## Ba6Mn2N6O (R-3, #148)
r²SCAN results
formation energy: -1.10 eV per atom

## Zr4Co4AlGa (C2/m)
r²SCAN-L results
remark: doubtful: it includes the strain energy of another functional's geometry
formation energy: -0.44 eV per atom

## CaAuBi (P63/mmc)
LDA results
formation energy: -0.67 eV per atom

## ZrMoWN3 (Imm2)
r²SCAN results
remark: doubtful: it includes the strain energy of another functional's geometry
formation energy: -0.57 eV per atom

## AuCuIn2 (P-6m2, #187)
PBEsol results
formation energy: 0.04 eV per atom

## ordered Hf0.5Zr0.5SnO4 (P422, #89)
r²SCAN results
formation energy: -2.78 eV per atom

## SrPdSi2 (Cmcm, #63)
r²SCAN+SOC results
remark: doubtful: it includes the strain energy of another functional's geometry
formation energy: -0.63 eV per atom

## CaMgZnSi2 (I-4m2, #119)
PBEsol results
formation energy: -0.31 eV per atom

## Cu2HgSiS2Te2 (Fmm2)
r²SCAN results
formation energy: -0.28 eV per atom

## LiMgLa2Rh2Si4 (C222, #21)
PBEsol results
formation energy: -0.75 eV per atom

## Ta3Mo4 (I4/mmm, #139)
PBEsol results
formation energy: -0.19 eV per atom

## Sb2S2Se (Immm)
PBEsol+D3(BJ) results
formation energy: -0.27 eV per atom